Computed values

## CsRb2Pb2Br7 (C2/m)
r2SCAN shifted to the HSE06 gap + spin-orbit coupling results
refractive index at 589 nm (at 6° from c): 2.10
refractive index at 589 nm (along b): 2.24
refractive index at 589 nm (nearly perpendicular to the bc plane): 2.25

## Na2SrUBr8 (P2/m)
r2SCAN+U shifted to the HSE06 gap results
refractive index at 589 nm (at 36° from a): 1.76
refractive index at 589 nm (along b): 1.79
refractive index at 589 nm (at 38° from c): 1.81

## CaBiPuO6 (P-31c)
r2SCAN shifted to the HSE06 gap results
refractive index at 589 nm (across c): 2.68
refractive index at 589 nm (along c): 2.23

## C10H20MoN2O2 (P-1)
r2SCAN+rVV10 shifted to the HSE06 gap results
refractive index at 589 nm (at 57° from b): 1.76
refractive index at 589 nm (at 27° from a): 1.84
refractive index at 589 nm (at 42° from c): 2.11

## MnInTiSe3 (P21/m)
r2SCAN shifted to the HSE06 gap results
refractive index at 589 nm (at 38° from c): 3.82
refractive index at 589 nm (along b): 4.06
refractive index at 589 nm (at 24° from a): 4.24

## TlNiO3 (P21/c)
r2SCAN+U shifted to the HSE06 gap results
refractive index at 589 nm (along a): 3.02
refractive index at 589 nm (along b): 3.23
refractive index at 589 nm (perpendicular to the ab plane): 3.70

## ScRhF6 (R-3)
r2SCAN shifted to the HSE06 gap results
refractive index at 589 nm (across c): 1.63
refractive index at 589 nm (along c): 1.66

## ZrV3O9 (Cc)
r2SCAN+U shifted to the HSE06 gap results
refractive index at 589 nm (at 5° from a): 2.26
refractive index at 589 nm (along b): 2.63
refractive index at 589 nm (nearly perpendicular to the ab plane): 2.79

## Rb3Nd2TbS6 (C2/m)
r2SCAN+rVV10 shifted to the HSE06 gap results
refractive index at 589 nm (perpendicular to the ab plane): 2.18
refractive index at 589 nm (along b): 2.31
refractive index at 589 nm (along a): 2.31

## monoclinic trirutile CrTa2O6
r2SCAN+U shifted to the HSE06 gap results
refractive index at 589 nm (along b): 1.00
refractive index at 589 nm (along a): 1.06
refractive index at 589 nm (perpendicular to the ab plane): 2.67

## Sr2CrTiO6 (C2/m)
r2SCAN+U shifted to the HSE06 gap results
refractive index at 589 nm (nearly perpendicular to the bc plane): 2.30
refractive index at 589 nm (at 5° from c): 2.51
refractive index at 589 nm (along b): 2.52

## PdGeTe3 (C2/m)
r2SCAN+rVV10 shifted to the HSE06 gap results
refractive index at 589 nm (at 7° from a): 3.23
refractive index at 589 nm (nearly perpendicular to the ab plane): 4.50
refractive index at 589 nm (along b): 5.19